First-principles data

The (001) surface of AlY2 (Pnma, No. 62) (t_film = 14.1 Å) was studied in optB88-vdW, where its E_vac − EF equals 2.97 eV. Within HSE06, the (101) surface of Fe2CaSi2 (I4/mmm, No. 139) (t_film = 3.6 Å) is found to have a magnetization M of 0.80 μB per atom. Within r2SCAN, AlGa2As3 (Cc, No. 9) is found to have a unit cell dimension a of 11.99 Å, a unit-cell parameter b of 6.925 Å and a cell length c of 7.708 Å. The (10-10) surface of Zr6RuIn (R-3) (9.3 Å film) was studied in GAM, where its E_vac − EF equals 3.51 eV. ordered Ta0.5Nb0.5V5 (C2/m, No. 12) was studied in r2SCAN, where its average DOS within approximately ±0.4 eV of the Fermi level equals 1.542 states/eV per atom, its maximum zone-centre phonon frequency ω_max of the modelled cell equals 263.8 cm-1 and its mixing enthalpy with respect to Cmmm NbV5 and Cmmm TaV5 equals 1.185 meV atom⁻¹. Within r2SCAN+rVV10, Se substituting for Te (site 2 of 2) in Cd5ZnS4Te2 (P3m1) (1 in 8) is found to have a substitutional energy of -0.68 eV. Within PET-OMat-S (machine-learned potential), a Gd-on-Y substitution (Gd_Y) in Ga2ScY2 (P4/mbm, No. 127) (1 out of 12) is found to have a substitutional energy of 0.13 eV. A neutral Hf vacancy in Hf4Mn (I4/m) (25-atom cell) was studied in HSE06, where its average DOS within approximately ±0.4 eV of the Fermi level equals 0.623 states/eV per atom.